La4B2CI5 in C2/m, r2SCAN structure, axes b < c < a by r2SCAN meta-GGA (remark: without dispersion, so weakly bound layers or chains may lie too far apart) -> constant-mean-free-path ρλ (harmonic mean over the three principal axes) 119 ×10⁻¹⁶ Ω m²